bond scission of adsorbed CH₃CHCH₂ that gives CH₂CHCH₂* and H* on ruthenium (0001) by rev-vdW-DF2 (remark: not checked against measurements) => reaction energy (each species adsorbed separately) -0.39 eV
bare Si(100) in the p(2×2) buckled-dimer reconstruction, reacted AlMe2Cl (split into CH3AlCl (on Si) and CH3 (on Si)), coverage 0.85 per nm² by r2SCAN on r2SCAN+rVV10 geometries (remark: other products may be lower) => shift of the vacuum level by the adsorbate (relative to the adsorbate-free surface) 0.32 eV
a-InGaZnO₄ at a low density of 4.75 g/cm³, Zn atom (bonded to 3 O; 3.98 Å from the defect) at an O vacancy (charge +2; the missing O was bonded to 1 In, 1 Ga and 1 Zn; nearest metals In at 2.3 Å, Zn at 2.4 Å, Ga at 2.7 Å, Zn at 2.9 Å and Zn at 3.5 Å) by DFT (r2SCAN) (remark: such values missed their lab check; a learned potential made the glass; includes a lasting rearrangement of the glass) => quadrupole coupling C_Q of ⁶⁷Zn 56.4 MHz, field-gradient asymmetry η 0.17
α-quartz SiO₂, defect pair of an interstitial fluorine atom and a carbon atom occupying an oxygen lattice site (Fᵢ–C(O)), in its lowest form at each charge by hybrid DFT (HSE06) (remark: the supercell may bias an open shell's anisotropy; not checked against measurements) => slope of the formation energy with tensile biaxial strain in the (001) plane (charge 0) -75 meV/%, slope of the formation energy with tensile strain under uniaxial stress along [100] (charge 0, minimum over orientations) -59 meV/%, slope of the formation energy with tensile strain under uniaxial stress along [100] (charge 0, maximum over orientations) -16 meV/%
SiMe3Cl adsorbed on amorphous HfO2 with 6.7 F per nm², coverage 0.84 per nm², intact by rev-vdW-DF2//r2SCAN+rVV10 (remark: not checked against measurements; one small patch, and a learned potential made the glass; the surface is metastable, as it has a lower form) => adsorption energy (negative if bound) -0.81 eV
adlayer of Cp on Si-terminated HfSi(210) (axes b < c < a), 2.14 nm² cell by r2SCAN+rVV10//rev-vdW-DF2 (remark: not checked against measurements) => mean formation energy per adsorbate (0.5 per nm², against CH4(g) and H2(g)) 5.12 eV, mean formation energy per adsorbate (0.9 per nm², against CH4(g) and H2(g)) 5.12 eV, mean formation energy per adsorbate (1.4 per nm², against CH4(g) and H2(g)) 5.14 eV, mean formation energy per adsorbate (1.9 per nm², against CH4(g) and H2(g)) 5.15 eV, mean formation energy per adsorbate (2.3 per nm², against CH4(g) and H2(g)) 5.22 eV, mean formation energy per adsorbate (2.8 per nm², against CH4(g) and H2(g)) 5.27 eV
gas-phase SiH₄ activation by W(CO)₅ through oxidative addition to yield WH(SiH₃)(CO)₅ by ωB97M-V//ωB97X-D3(BJ) (remark: this method missed its lab check on transition metals' reaction enthalpies; the bond is only partly broken in the product) => reaction enthalpy at 298 K -91.5 kJ/mol, Gibbs energy of reaction at 100 °C and 1 bar -44.4 kJ/mol, Gibbs energy of reaction at 200 °C and 1 bar -31.3 kJ/mol, Gibbs energy of reaction at 300 °C and 1 bar -18.4 kJ/mol, Gibbs energy of reaction at 400 °C and 1 bar -5.6 kJ/mol
the reaction MoO2F* → MoOF* + O* on Mo(110) by RPBE//rev-vdW-DF2 (remark: this method puts whole depositions too far uphill) => reaction energy (each species adsorbed separately) -0.49 eV
gas-phase reaction HfCp(NMe2)3 → HfCp(NMe2)2 + NMe2 by PBE0-D3(BJ) => Hf-N distance to the leaving ligand in the reactant 2.047 Å, total Wiberg-Mayer bond order to the leaving ligand 0.93, relaxed force constant of the bond that breaks 283 N/m, Bader charge on the leaving ligand in the reactant -0.61 e, electronic dissociation energy to unrelaxed fragments 391 kJ/mol
gas-phase reaction Pb(NEtMe)4 → Pb(NHMe)(NEtMe)3 + C2H4 by PBE0-D3(BJ) (remark: not checked against measurements) => reaction enthalpy at 298 K 88.2 kJ/mol, reaction entropy at 298 K and 1 bar 167 J/(mol K)
α-quartz GeO₂, boron atom occupying a germanium lattice site (B(Ge)) by hybrid DFT (HSE06) (remark: the carriers may be the host's own; a charge may not be stable; the host's gap may be too narrow; not checked against measurements) => transition level above valence band (+1/0) 0.80 eV, transition level below conduction band (+1/0) 5.04 eV
acetylacetone (enol) adsorbed on amorphous Al2O3 with 7.2 OH per nm², coverage 0.90 per nm², intact by rev-vdW-DF2//r2SCAN+rVV10 (remark: not checked against measurements; one small patch, and a learned potential made the glass; the surface is metastable, as it has a lower form) => adsorption energy (negative if bound) -1.27 eV
amorphous Al2O3 on amorphous InGaZn4O7, Zn atom (bonded to 3 O at 1.86 to 1.93 Å; 3.3 Å from the defect's centre; 1.6 Å into the amorphous InGaZn4O7 from the interface) at an O vacancy with 2 N in place of 2 O beside it (charge 0; 1.3 Å into the amorphous Al2O3 from the interface) in a stack by r2SCAN ΔSCF on HSE06 geometries (remark: atoms' shifts narrowly missed their lab check; one small model of the interface; includes a wider rearrangement of the stack; atoms move off their sites) => core-level Zn 2p binding-energy shift (relative to the same atom without the defect) 0.33 eV
Cu (space group Fm3̄m), interstitial O atom at an intrinsic stacking fault (ISF) on (111) by PBEsol on r2SCAN geometries (remark: not checked against measurements) => segregation energy (on the lowest site in the fault, negative if bound) -0.267 eV
fluorinated (110)-oriented rutile SnO₂ with a surface fluorine concentration of 9.3 atoms nm⁻², reaction Sn* + 4 F* + 3 H2(g) → Sn vacancy + SnH3F(g) + 3 HF(g) at a top Sn atom (originally bonded to 5 O and 1 F), 1.29 nm² cell by rev-vdW-DF2//r2SCAN+rVV10 (remark: r2SCAN+rVV10 missed its lab check on which materials etch; sensitive to the slab's thickness) => overall reaction energy per atom removed 5.64 eV
gaseous SiH(OMe)2, name: hydridodimethoxosilicon by ωB97M-V//ωB97X-D3(BJ) => change in the cation's energy on relaxing from the neutral's geometry -1.39 eV, change in the anion's energy on relaxing from the neutral's geometry -0.85 eV
amorphous 5:1:3 indium-gallium-zinc oxide, O atom (bonded to 3 In and 1 Ga; to 2 In, 1 Ga and 1 Zn without the defect; 2.91 Å from the defect) at interstitial H (charge -1; as a hydroxyl; nearest metals Zn at 2.4 Å, In at 2.6 Å, Zn at 2.6 Å, In at 2.7 Å and Zn at 2.9 Å) by LAK on r2SCAN geometries (remark: such values missed their lab check; a learned potential made the glass; it may ionize in a larger cell; metals trap two of the electrons, and in HSE06 such forms are almost never as stable as charge +1; includes a lasting rearrangement of the glass) => quadrupole coupling C_Q of ¹⁷O 3.04 MHz
an O vacancy with 2 N in place of 2 O beside it near the interface of amorphous SiO2 on amorphous InGaZnO4, 1.3 Å into the amorphous InGaZnO4 from interface 1 by TASK (remark: one site in one model; a metastable level in HSE06; the glass itself may hold the carrier; includes a wider rearrangement of the stack; an unsure charge correction; the same calculation in HSE06 missed its lab check) => transition level above valence band of amorphous InGaZnO4 (+2/+1) 0.96 eV
bixbyite In₂O₃ (space group Ia3̄), defect pair of an interstitial hydrogen atom and a nitrogen atom occupying an oxygen lattice site (Hᵢ–N(O)), charge +1, spin 1/2, about C1 symmetry, nucleus: In with 5 O at 2.14 to 2.32 Å and 1 N at 2.15 Å, 2.15 Å from the atom with the most spin by hybrid DFT (HSE06) (remark: this charge is never the stable one; the sign means little, as η is near 1) => quadrupole coupling eQVzz/h of ¹¹⁵In -221 MHz, field-gradient asymmetry η 1
rock salt AlN with Mg on 33.3% of the cation sites and V on 16.7% of the cation sites, stress-free, one quasi-random Al24Mg16V8N48 cell by DFT (PBEsol) (remark: the same calculation in r2SCAN+rVV10 missed its lab check) => energy relative to the wurtzite phase -10.2 meV per formula unit
gaseous RuF4, name: ruthenium tetrafluoride by B2GP-PLYP-D3(BJ)//ωB97X-D3(BJ) => electronic energy of the singlet relative to the quintet 0.68 eV, electronic energy of the triplet relative to the quintet 0.61 eV
neon–phosphorus neutral-atom pair in isolation, lowest electronic state found by scalar-relativistic r2SCAN => energy of the next electron configuration found above the lowest (0.8 Å apart) 0.83 eV, energy of the next electron configuration found above the lowest (0.9 Å apart) 0.88 eV, energy of the next electron configuration found above the lowest (1.6 Å apart) 0.83 eV, energy of the next electron configuration found above the lowest (1.8 Å apart) 0.05 eV, energy of the next electron configuration found above the lowest (2 Å apart) 0.78 eV
oxygen interstitial defect in a-In-Ga-O, In/Ga = 1/5, at a site where it rests at charge 0 as a peroxide ion, with O bonded to Ga at 1.97 Å, Ga at 2.01 Å, and O bonded to Ga at 1.95 Å, In at 2.23 Å by hybrid DFT (HSE06) (remark: a learned potential made the glass; not checked against measurements, and a related check on crystals missed; a single hole may be bound too weakly; one site in one model) => effective correlation energy U -1.07 eV
4H-SiC (space group P63mc), Ti on Si's site next to a vacancy of C, 4H polytype, charge -1, spin 1/2, on the hexagonal site of C and the quasi-cubic site of Si, about Cs symmetry, nucleus: Si with 3 C at 1.90 to 1.91 Å and 1 Ti at 2.63 Å, 2.63 Å from the atom with the most spin by PBEsol on HSE06 geometries => net spin on the atom (in its Voronoi cell) 0.024 electrons
amorphous 2:2:1 indium-gallium-zinc oxide, Ga atom (bonded to 5 O; 3.49 Å from the defect) at interstitial H (charge -1; as H on metal; nearest metals In at 1.8 Å, In at 1.9 Å, Ga at 2.7 Å, Ga at 3.2 Å and In at 3.4 Å) by DFT (r2SCAN) (remark: such values missed their lab check; a learned potential made the glass; usually not the lowest form at this charge) => quadrupole coupling C_Q of ⁷¹Ga 17.4 MHz, field-gradient asymmetry η 0.73
beta-Si₃N₄ (space group P6₃/m), boron atom occupying a silicon lattice site (B(Si)), charge -1, atom: Si with 4 N at 1.72 to 1.76 Å, 2.8 Å from the defect by HSE06 ΔSCF on r2SCAN geometries (remark: such values missed their lab check; the frozen core may make Si's shifts 10 to 20% too large) => core-level Si 2p binding-energy shift (relative to the perfect crystal) -0.68 eV
dissociation of an isolated MoOS molecule into MoO and S⁻ upon capture of a free electron by CCSD(T)//ωB97X-D3(BJ) (remark: not checked against measurements; some of this molecule's thresholds have a large triples correction) => thermochemical threshold energy at 0 K 2.79 eV
bond scission of adsorbed CH₂ that gives CH* and H* on rhodium (211) by harmonic transition-state theory on optB88-vdW//rev-vdW-DF2 (remark: the same calculation in rev-vdW-DF2 missed its lab check on barriers) => log10 of the forward rate constant in s⁻¹ (200 °C) 10.2, log10 of the forward rate constant in s⁻¹ (300 °C) 10.7, log10 of the forward rate constant in s⁻¹ (400 °C) 11.0, log10 of the backward rate constant in s⁻¹ (300 °C, per site at unit coverages) 6.5
wurtzite Al₀.₇₅Sc₀.₂₅N with 8.33% Gd on the cation sublattice, stress-free, one quasi-random Al32Sc12Gd4N48 cell by DFT (r2SCAN) => longitudinal sound speed along c at open circuit 8.29 km/s